Computed values

Calculations on an ordered monolayer of the thiol C6HF5S (R-SH → RS* + H*, R = pentafluorophenyl, H* on a surface anion) on bare α-Al2O3(0001) (3.41 molecules per nm², 2 per cell) with BEEF-vdW on rev-vdW-DF2 geometries (remark: this kind of calculation missed its lab check; such changes were mostly too negative) yield a change in work function on coating (the step in the vacuum level, with no band bending) of 1.68 eV.

With r²SCAN+rVV10 on rev-vdW-DF2 geometries, we obtain for an ordered monolayer of the alcohol C18H38O (R-OH → RO* + ½ H2, R = octadecyl) on bare Cu(111) surface (3.64 molecules per nm², 1 per cell) (remark: this kind of calculation missed its lab check; such changes were mostly too negative) a change in work function on coating of -1.55 eV.